HSE06 on r²SCAN geometries gives a Ga atom (neighbours O at 1.90, 1.92, 1.97, 1.98 and 1.99 Å; nearest metal Zn at 2.80 Å; 3.74 Å from the defect) at interstitial H (charge 0; as H on metal; nearest metals Zn at 1.7 Å, Ga at 2.2 Å, Ga at 2.7 Å, In at 2.9 Å and Zn at 3.2 Å) in amorphous InGaZnO₄ generated with a cooling rate of 3 K/ps (remark: a learned potential made the glass; this method's Ga and In couplings were 30 to 70% too small in two measured radicals; the isotropic part lacks core polarization; this form is never the stable one in HSE06) an isotropic ⁶⁹Ga hyperfine coupling of -36.2 MHz, a principal ⁶⁹Ga hyperfine value (smallest in size) of -34.4 MHz, a principal ⁶⁹Ga hyperfine value (middle in size) of -37.1 MHz and a principal ⁶⁹Ga hyperfine value (largest in size) of -37.1 MHz.

r2SCAN predicts that a Ga atom (neighbours O at 1.82, 1.83, 1.86 and 1.89 Å; nearest metal Ga at 2.90 Å; 4.24 Å from the defect) at an O vacancy holding one H (charge 0; as H on metal; the missing O was bonded to 2 Ga and 1 Zn; nearest metals Ga at 1.7 Å, Ga at 1.8 Å, Zn at 2.4 Å, Ga at 2.9 Å and Ga at 3.1 Å) in amorphous Ga-Zn oxide (Ga:Zn = 5:1) (remark: not checked against measurements; a learned potential made the glass; this method's Ga and In couplings were 30 to 70% too small in two measured radicals; the isotropic part lacks core polarization; this form is never the stable one in HSE06) has an isotropic ⁶⁹Ga hyperfine coupling of 23.7 MHz, a principal ⁶⁹Ga hyperfine value (smallest in size) of 21.6 MHz, a principal ⁶⁹Ga hyperfine value (middle in size) of 22.3 MHz and a principal ⁶⁹Ga hyperfine value (largest in size) of 27.2 MHz.

HSE06 on r²SCAN geometries predicts that the metal with the most spin at an O vacancy holding one H (charge 0; with one electron trapped on metals) in amorphous gallium-zinc oxide (1:2 Ga:Zn) (remark: not checked against measurements; a learned potential made the glass; this method's Ga and In couplings were 30 to 70% too small in two measured radicals; the isotropic part lacks core polarization; such forms are almost never the stable ones; some sites may ionize in a larger cell) has an isotropic ⁶⁹Ga hyperfine coupling (mean over 8 sites where that is Ga) of 2168 MHz, an isotropic ⁶⁹Ga hyperfine coupling (lowest of 8 sites where that is Ga) of 1173 MHz, an isotropic ⁶⁹Ga hyperfine coupling (highest of 8 sites where that is Ga) of 3214 MHz and a scatter (1σ) of the isotropic ⁶⁹Ga hyperfine coupling (over 8 sites where that is Ga) of 720 MHz.

r2SCAN gives a Ga atom (neighbours O at 1.90, 1.92, 1.95, 1.99 and 2.01 Å; nearest metal Ga at 2.83 Å; 4.2 Å from the defect) at interstitial H (charge 0; as H on metal; nearest metals Ga at 1.8 Å, Ga at 2.2 Å, Ga at 2.6 Å, Ga at 2.8 Å and Ga at 3.4 Å) in amorphous Ga2O3 (remark: a learned potential made the glass; this method's Ga and In couplings were 30 to 70% too small in two measured radicals; the isotropic part lacks core polarization; this form is never the stable one in HSE06) an isotropic ⁶⁹Ga hyperfine coupling of 12.2 MHz, a principal ⁶⁹Ga hyperfine value (smallest in size) of 11.0 MHz, a principal ⁶⁹Ga hyperfine value (middle in size) of 11.0 MHz and a principal ⁶⁹Ga hyperfine value (largest in size) of 14.7 MHz.